Simulation summary

We ran DFT (LDA) on a neutral Si interstitial in SiGe7 in Cmm2 (under -1% of biaxial strain in the (110) plane, 32-atom cell) and found that its computed E_gap (HOMO-LUMO) is 0.000 eV.
When a sheet of α-SnO in P4/nmm (3 layers) is calculated with DFT (LDA), the ionisation energy is 4.6 eV. As measured, SnO (P4/nmm) has an ionisation energy of 4.65 eV (film, p-type, measured in air, photoelectron spectroscopy in air).
We ran DFT-PBE on a sheet of WTe2 in R3m (2 layers) and found that its computed band gap E_g is 0.9 eV. In the lab, WTe2 (1T', 6-layer polytype) shows a band gap of 0.06 eV (quantum spin Hall monolayer on bilayer graphene/6H-SiC, scanning tunneling spectroscopy).
We ran DFT-PBE on the neutral Ag self-interstitial in AgAl3 intermetallic in P-1 (32-atom simulation cell) and found that its N(E) within ~0.4 eV of E_F is 0.349 states/eV per atom.
When Y4HfZrSi2O14 in Cm is calculated with DFT (LDA), the enthalpy of formation is -3.7 eV/atom.
When a slab cut parallel to the (010) plane of Cd2SnO4 (cadmium tin oxide) (~10 Å thick, outermost Cd replaced by Ge) is calculated with DFT-PBE, the ionisation energy is 5.9 eV.
We ran PET-OMAD-S+D3(BJ) (machine-learned potential) on Na3LiInVO6 in P1 and found that its modulus of rigidity (Hill average) is 12.87 GPa, its E_Hill is 35.33 GPa, its max. Γ phonon freq. (computed cell) is 831.7 cm-1, its Poisson's ratio (Hill) is 0.373, its aggregate compressional wave velocity V_P is 4.343 km/s and its transverse acoustic velocity v_T in polycrystalline form is 1.956 km/s.
When the (11-20) surface of AgAl in R-3m (13.3 Å film) is calculated with DFT-PBEsol (remark: doubtful: it includes the strain energy of another functional's geometry), the surface energy σ is 1.1 J/m^2.